Simulation summary

ZnSiN2 [R-3m], (11-20) surface, 7.1 Å film | DFT-PBEsol | E_vac − E_VBM: 4.6 eV
GeSi3C3Sn [P3m1, no. 156], neutral silicon antisite on the tin site (Si_Sn), 32-atom cell | DFT (LDA) | average DOS within approximately ±0.4 eV of the Fermi level: 0.146 states/eV per atom